At the a fit to the RPA's screening (on r2SCAN's bands) level, CsK(ClO4)2 (R-3m) shows an inverse screening radius of 1.39 Å⁻¹.
At the a fit to the RPA's screening (on r2SCAN's bands) level, RbMgBO3 (P213) shows an inverse screening radius of 1.39 Å⁻¹.
At the a fit to the RPA's screening (on r2SCAN's bands) level, Hf3SiO8 (P-43m) shows an inverse screening radius of 1.52 Å⁻¹.
According to a fit to the RPA's screening (on r2SCAN's bands), Zr$_{3}$SnO$_{8}$ (#2) has an inverse screening radius of 1.44 Å⁻¹.
According to a fit to the RPA's screening (on r2SCAN's bands), Ag2Ga2TeSe3 (C2) has an inverse screening radius of 1.20 Å⁻¹.
According to a fit to the RPA's screening (on r2SCAN's bands), BeTe (#216) has an inverse screening radius of 1.21 Å⁻¹.
At the a fit to the RPA's screening (on r2SCAN's bands) level, CdBe4Te5 (I-4m2) shows an inverse screening radius of 1.20 Å⁻¹.
According to a fit to the RPA's screening (on r2SCAN's bands), Cu$_{3}$VO$_{4}$ (#121) has an inverse screening radius of 1.37 Å⁻¹.
At the a fit to the RPA's screening (on r2SCAN's bands) level, Cs3GeSe3 (C2/c) shows an inverse screening radius of 1.15 Å⁻¹.
According to a fit to the RPA's screening (on r2SCAN's bands), Cd$_{2}$ZnS$_{3}$ (#9) has an inverse screening radius of 1.25 Å⁻¹.
According to a fit to the RPA's screening (on r2SCAN's bands), 2H-ZnS has an inverse screening radius of 1.29 Å⁻¹.
At the a fit to the RPA's screening (on r2SCAN's bands) level, AgAlGeSe$_{4}$ (#82) shows an inverse screening radius of 1.21 Å⁻¹.
At the a fit to the RPA's screening (on r2SCAN's bands) level, Ag$_{2}$HgSe$_{2}$ (#12) shows an inverse screening radius of 1.22 Å⁻¹.
At the a fit to the RPA's screening (on r2SCAN's bands) level, Ba$_{3}$Sr$_{4}$O$_{7}$ (#71) shows an inverse screening radius of 1.35 Å⁻¹.
At the a fit to the RPA's screening (on r2SCAN's bands) level, SrGe3S4 (Pm) shows an inverse screening radius of 1.25 Å⁻¹.
At the a fit to the RPA's screening (on r2SCAN's bands) level, Zn3TeS2 (Cc) shows an inverse screening radius of 1.24 Å⁻¹.
According to a fit to the RPA's screening (on r2SCAN's bands), antipolar orthorhombic ZrO$_{2}$ has an inverse screening radius of 1.47 Å⁻¹.
At the a fit to the RPA's screening (on r2SCAN's bands) level, K$_{2}$CuTaSe$_{4}$ (#70) shows an inverse screening radius of 1.17 Å⁻¹.
According to a fit to the RPA's screening (on r2SCAN's bands), marcasite-type RuP$_{2}$ (#58) has an inverse screening radius of 1.46 Å⁻¹.
At the a fit to the RPA's screening (on r2SCAN's bands) level, Cd$_{3}$Zn$_{8}$SnTe$_{12}$ (#1) shows an inverse screening radius of 1.15 Å⁻¹.
At the a fit to the RPA's screening (on r2SCAN's bands) level, ordered BeSnAs$_{1.5}$P$_{0.5}$ (#5) shows an inverse screening radius of 1.21 Å⁻¹.
At the a fit to the RPA's screening (on r2SCAN's bands) level, InSbS (#12) shows an inverse screening radius of 1.17 Å⁻¹.
At the a fit to the RPA's screening (on r2SCAN's bands) level, La3Ga5SnO14 (P321) shows an inverse screening radius of 1.41 Å⁻¹.
At the a fit to the RPA's screening (on r2SCAN's bands) level, Bi$_{2}$Si$_{3}$O$_{9}$ (#176) shows an inverse screening radius of 1.33 Å⁻¹.